Simulation summary

Task: estimate the r2SCAN shifted to the HSE06 gap + SOC result for BiCdI (P2₁/m).
Answer: calculated onset above band gap 0.07 eV, onset of direct absorption at 10 per μm 1.29 eV, direct absorption at 589 nm 22 per μm and efficiency of an ideal solar cell 0.5 μm thick by direct absorption 24.5 %

Q: What does r2SCAN+rVV10 shifted to the HSE06 gap give for CsRbVS₃ (C2/m)?
A: The calculated onset above band gap is 0.14 eV, the onset of direct absorption at 10 per μm is 3.51 eV, the direct absorption at 589 nm is 0.00 per μm and the efficiency of an ideal solar cell 0.5 μm thick by direct absorption is 12.8 %.

Task: estimate the r2SCAN+rVV10 shifted to the HSE06 gap result for ScH₂Br (R3̄m).
Answer: calculated onset above band gap 0.21 eV, onset of direct absorption at 10 per μm 1.15 eV, direct absorption at 589 nm 11 per μm and efficiency of an ideal solar cell 0.5 μm thick by direct absorption 24.2 %

Task: estimate the r2SCAN+rVV10 shifted to the HSE06 gap result for RbAgSbCl6 (P312).
Answer: calculated onset above band gap 0.04 eV, onset of direct absorption at 10 per μm 0.99 eV, direct absorption at 589 nm 0.00 per μm and efficiency of an ideal solar cell 0.5 μm thick by direct absorption 9.5 %

Task: estimate the r2SCAN+rVV10 shifted to the HSE06 gap result for Rb₂PtTeS (Imm2).
Answer: calculated onset above band gap 0.71 eV, onset of direct absorption at 10 per μm 2.92 eV, direct absorption at 589 nm 0.00 per μm and efficiency of an ideal solar cell 0.5 μm thick by direct absorption 6.1 %

Task: estimate the r2SCAN shifted to the HSE06 gap result for NaCa₂C₃H (P4/mbm).
Answer: calculated onset above band gap 0.53 eV, onset of direct absorption at 10 per μm 2.99 eV, direct absorption at 589 nm 0.00 per μm and efficiency of an ideal solar cell 0.5 μm thick by direct absorption 8.1 %

Task: estimate the r2SCAN+U shifted to the HSE06 gap result for Li2Ni3RhO8 (C2/m).
Answer: calculated onset above band gap 0.01 eV and onset of direct absorption at 10 per μm 1.28 eV

Q: What does r2SCAN+U shifted to the HSE06 gap give for AlTiW₂O₈ (P1̄)?
A: The calculated onset above band gap is 0.26 eV, the onset of direct absorption at 10 per μm is 1.86 eV, the direct absorption at 589 nm is 16 per μm and the efficiency of an ideal solar cell 0.5 μm thick by direct absorption is 25.0 %.

Q: What does r2SCAN shifted to the HSE06 gap give for CmCoH₄ (Cmcm)?
A: The calculated onset above band gap is 0.40 eV, the onset of direct absorption at 10 per μm is 2.37 eV, the direct absorption at 589 nm is 3.9 per μm and the efficiency of an ideal solar cell 0.5 μm thick by direct absorption is 20.6 %.

Task: estimate the r2SCAN shifted to the HSE06 gap result for Ag₆SeS₂ (C2/m).
Answer: calculated onset above band gap 0.37 eV, onset of direct absorption at 10 per μm 1.79 eV, direct absorption at 589 nm 17 per μm and efficiency of an ideal solar cell 0.5 μm thick by direct absorption 17.3 %

Task: estimate the r2SCAN+rVV10 shifted to the HSE06 gap result for K₃Ce₃HfS₈ (R3̄m).
Answer: calculated onset above band gap 0.13 eV, onset of direct absorption at 10 per μm 5.21 eV, direct absorption at 589 nm 0.00 per μm and efficiency of an ideal solar cell 0.5 μm thick by direct absorption 6.1 %

Task: estimate the r2SCAN+rVV10 shifted to the HSE06 gap result for LaAgTe2 (P21/c).
Answer: calculated onset above band gap 0.11 eV, onset of direct absorption at 10 per μm 2.29 eV, direct absorption at 589 nm 4.0 per μm and efficiency of an ideal solar cell 0.5 μm thick by direct absorption 29.2 %